DFT results

Formula	Space group	System	Functional	Remark	Result
Rh6WV	P-6m2	-	DFT-PBEsol	-	D(E) averaged from about 0.4 eV below to about 0.4 eV above EF 0.690 states/eV per atom
VWO4 (010) surface	Pbcn	slab thickness = 16.6 Å	DFT-r2SCAN	not the ground state; doubtful: the cells may be in different spin or electronic states, so their differences needn't come from the stated change	work function Φ 5.07 eV
Y2S3	Pnma	(010) surface, 5.7 Å film	r²SCAN+D3(BJ)	-	CBM depth below vacuum 3.66 eV
CaIrGaAl	C2/m	-	DFT-PBEsol	-	V/N 19.1 Å³/atom
HgNiF6	R-3	neutral vacant nickel site, simulation box of 32 atoms	PBEsol+DMFT	-	long-time d-shell moment in the paramagnet (maximum over sites) 0.201 Bohr magnetons; largest equal-time local magnetic moment of any d shell 1.162 Bohr magnetons
IrNb3	Pm-3n	substitutional lutetium on the niobium site, with 4.17% lutetium	DFT-HSE06	-	D(E) averaged from about 0.4 eV below to about 0.4 eV above EF 0.446 states/eV per atom
Pb3BeS4	P-43m	-	rMGGAC	doubtful: so small a gap may close between the k-points	median ħω of optical transitions 4.729 eV
Cs4HCl2Br	P2/m	neutral Cs vacancy (next to 1 Br, 3 Cl and 2 H), 32-atom cell, from the pure elements	DFT-r2SCAN	-	ΔEf 3.43 eV
rhombohedral double perovskite BiBa2SbO6	-	-	DFT-HSE06	-	calculated E_gap 2.88 eV
CoIr2Mo	I4/mmm	neutral iridium-on-molybdenum antisite, simulation box of 32 atoms	PBEsol+DMFT	-	long-time d-shell moment in the paramagnet (maximum over sites) 0.624 Bohr magnetons; largest equal-time local magnetic moment of any d shell 1.754 Bohr magnetons
TiSrBaSe4	P21/m	-	DFT-HSE06	-	calculated max. energy gap near EF 2.645 eV; calculated ε(lowest unoccupied) − ε(highest occupied) 2.645 eV
Ga3AlBaO7	P63	-	DFT-PBEsol	-	formation energy from the elements -2.40 eV/atom
ordered GeS0.5Te0.5 (11-20) surface	R3m	slab thickness = 6.0 Å	revTPSS	doubtful: it includes the strain energy of another functional's geometry	E_surf 0.34 J/m²
In3AlN4	Pmm2	-	WC	-	calculated max. energy gap near EF 0.201 eV; calculated ε(lowest unoccupied) − ε(highest occupied) 0.201 eV
Ni4Co (110) surface	I4/m	slab thickness = 7.8 Å	MACE-MPA-0 (machine-learned potential)	-	E_surf 2.85 J/m²
Pt2Nb (100) surface	Immm	slab thickness = 4.2 Å	r²SCAN+SOC	-	D(E) averaged from about 0.2 eV below to about 0.2 eV above EF 1.082 states/eV per atom